formula, case, theory, quadrupolar coupling constant CQ of ¹¹⁵In [MHz], ∫(ρ↑ − ρ↓) dV over the atom's Voronoi cell [electrons]
cubic In2O3, "molybdenum–aluminum complex (Mo(In)–Al(In)), charge +2, spin 1/2, on the In site with 6 O at a mean 2.18 Å and the In site with 6 O at a mean 2.19 Å, about C1 symmetry, nucleus: In with 6 O at 2.15 to 2.42 Å, 3.43 Å from the atom with the most spin", r2SCAN on HSE06 geometries, 206, 0.002